DFT results

When a neutral lutetium vacancy defect in YLuO3 (space group R3c, rhombohedral) (30-atom supercell, referenced to the pure elements) is calculated with DFT (r2SCAN), the ΔE_f is 14.07 eV.

When a neutral strontium vacancy defect in SrPd2Bi2 (space group P-1, triclinic) (30-atom supercell, referenced to the pure elements) is calculated with DFT (r2SCAN), the ΔE_f is 3.39 eV.

When a neutral copper vacancy defect in BaCu2Al3 (space group Cmcm, orthorhombic) (24-atom supercell, referenced to the pure elements) is calculated with DFT (r2SCAN), the ΔE_f is 1.59 eV.

When a neutral copper vacancy defect in Cu6SnO8 (space group Fm-3m, cubic) (30-atom supercell, referenced to the pure elements) is calculated with MS-B86bl (remark: doubtful: it includes the strain energy of another functional's geometry), the ΔE_f is 1.04 eV.

When a neutral hydrogen interstitial in Ni3Cu4 (space group I4/mmm, tetragonal) (supercell size: 35 atoms, chemical potential limit: Cu-rich) is calculated with DFT (r2SCAN), the ΔE_f is 0.11 eV.

When a neutral phosphorus vacancy defect (site 3 of 4) in Fe3CoP4 (space group Pm, monoclinic) (32-atom supercell, referenced to the pure elements) is calculated with PET-OMat-S (machine-learned potential), the ΔE_f is 2.82 eV.

When neutral ruthenium on the iron site in RuFeP4 (space group P2/m, monoclinic) (24-atom supercell, referenced to the pure elements) is calculated with hybrid DFT (HSE06) (remark: doubtful: it includes the strain energy of another functional's geometry), the ΔE_f is -1.76 eV.

We ran DFT (PBEsol) on a neutral Pb vacancy in Mg4PbP2As2 (space group P4/mmm) (36-atom cell, from the pure elements) and found that its ΔE_f is 2.28 eV.

We ran r²SCAN+rVV10 on neutral gallium on the aluminum site (site 2 of 6) in ScGaAl6N8 (space group Pm, monoclinic) (32-atom supercell, referenced to the pure elements) and found that its ΔE_f is 1.90 eV.

When the neutral gold self-interstitial in Sc5Rh2Au (space group Fmmm, orthorhombic) (32-atom supercell, referenced to the pure elements) is calculated with r²SCAN-L (remark: doubtful: it includes the strain energy of another functional's geometry), the ΔE_f is 0.75 eV.

We ran optB88-vdW on a neutral gallium vacancy defect in In2GaP3 (space group Pmn21, orthorhombic) (24-atom supercell, referenced to the pure elements) (remark: doubtful: it includes the strain energy of another functional's geometry) and found that its ΔE_f is 3.17 eV.

We ran hybrid DFT (HSE06) on a neutral Al vacancy (site 1 of 3) in In4Al3Sb7 (space group Cm) (42-atom cell, from the pure elements) (remark: doubtful: it includes the strain energy of another functional's geometry) and found that its ΔE_f is 3.19 eV.

When neutral gold on the palladium site in CrPdAu2 (space group P4/mmm, tetragonal) (32-atom supercell, referenced to the pure elements) is calculated with DFT (r2SCAN), the ΔE_f is 0.31 eV.

We ran DFT (PBEsol) on a neutral aluminum vacancy defect in InGa2AlAs4 (space group Pm, monoclinic) (32-atom supercell, referenced to the pure elements) and found that its ΔE_f is 3.27 eV.

We ran rVV10 on a neutral sulfur vacancy defect (site 1 of 6) in HfTiSnS6 (space group P3m1, trigonal) (36-atom supercell, referenced to the pure elements) and found that its ΔE_f is 1.80 eV.

When neutral cadmium on the zinc site (next to 4 S) in Cd2Zn2S3Se (space group P3m1, trigonal) (32-atom supercell, referenced to the pure elements) is calculated with DFT (r2SCAN), the ΔE_f is 0.21 eV.

When a neutral indium vacancy defect (site 2 of 3) in In5AlP6 (space group C2, monoclinic) (36-atom supercell, referenced to the pure elements) is calculated with hybrid DFT (HSE06) (remark: doubtful: it includes the strain energy of another functional's geometry), the ΔE_f is 5.62 eV.

We ran r²SCAN+SOC on a neutral bismuth vacancy defect in Zr6RuBi2 (space group P31m, trigonal) (27-atom supercell, referenced to the pure elements) and found that its ΔE_f is 3.48 eV.

We ran DFT (PBEsol) on a neutral Cu interstitial in BaCeN2 (space group P63/mmc) (32-atom cell, from the pure elements) and found that its ΔE_f is 2.45 eV.

We ran DFT (PBEsol) on a neutral arsenic vacancy defect in SrCr2As2 (space group I4/mmm, tetragonal) (25-atom supercell, referenced to the pure elements) (remark: not the ground state; doubtful) and found that its ΔE_f is 2.83 eV.

When a neutral selenium vacancy defect (site 2 of 2) in Bi3AsSe2 (space group C2/c, monoclinic) (36-atom supercell, referenced to the pure elements) is calculated with optB86b-vdW (remark: doubtful: it includes the strain energy of another functional's geometry), the ΔE_f is 0.76 eV.

We ran MACE-MPA-0 (machine-learned potential) on a neutral Si vacancy in Sr2SiS4 (space group Ama2) (28-atom cell, from the pure elements) and found that its ΔE_f is 4.39 eV.

We ran DFT (PBEsol) on the neutral molybdenum self-interstitial in WMo3S6Te2 (space group P-6m2, hexagonal) (36-atom supercell, referenced to the pure elements) (remark: doubtful: it includes the strain energy of another functional's geometry) and found that its ΔE_f is 2.69 eV.

We ran DFT (PBEsol) on neutral iridium on the nickel site (next to 8 Al, 1 Co, 1 Ir and 4 Ni) in IrCo2Ni2Al5 (space group P4mm, tetragonal) (40-atom supercell, referenced to the pure elements) and found that its ΔE_f is -0.42 eV.

We ran r²SCAN+SOC on neutral lanthanum on the magnesium site in MgLa7 (space group Fm-3m, cubic) (supercell size: 32 atoms, chemical potential limit: Mg-rich) and found that its ΔE_f is 0.33 eV.

When a neutral platinum vacancy defect (next to 6 Pt and 6 Rh) in Rh3Pt5 (space group C2, monoclinic) (supercell size: 32 atoms, chemical potential limit: Pt-rich) is calculated with AM05 (remark: doubtful: it includes the strain energy of another functional's geometry), the ΔE_f is 1.69 eV.

When a neutral bromine vacancy defect in RbLiAg2Br4 (space group I222, orthorhombic) (32-atom supercell, referenced to the pure elements) is calculated with MS0 (remark: doubtful: it includes the strain energy of another functional's geometry), the ΔE_f is 3.22 eV.

When a neutral tungsten vacancy defect (next to 8 W) in NbW4Mo (space group P3m1, trigonal) (36-atom supercell, referenced to the pure elements) is calculated with DFT (PBEsol), the ΔE_f is 4.29 eV.

When neutral arsenic on the gallium site (site 4 of 6) in Ga6NPAs4 (space group Cm, monoclinic) (36-atom supercell, referenced to the pure elements) is calculated with r²SCAN+rVV10, the ΔE_f is 1.73 eV.

When a neutral zinc vacancy defect (next to 2 Ta and 10 Zn) in TaZn7 (space group Fm-3m, cubic) (supercell size: 32 atoms, chemical potential limit: Ta-rich) is calculated with r²SCAN+rVV10 (remark: doubtful), the ΔE_f is 0.25 eV.

We ran r²SCAN+D3(BJ) on a neutral germanium vacancy defect in a sheet of AlGeTe3 (40-atom supercell, referenced to the pure elements) (remark: doubtful: it includes the strain energy of another functional's geometry) and found that its ΔE_f is 2.37 eV.

When a neutral As-on-Sb antisite (site 3 of 5) in In2Al6As3Sb5 (space group R3m) (48-atom cell, from the pure elements) is calculated with SOGGA (remark: doubtful: it includes the strain energy of another functional's geometry), the ΔE_f is -0.45 eV.